When silver mercury aluminum sulfide (AgHg$_{2}$AlS$_{4}$) [I$\bar{4}$2m] is calculated with DFT (PBEsol), the polycrystalline shear modulus in the Voigt-Reuss-Hill approximation is 17.97 GPa, the E$_{Hill}$ is 49.44 GPa, the C$_{11}$ is 82.78 GPa, the C$_{12}$ is 59.76 GPa and the C$_{13}$ is 59.05 GPa.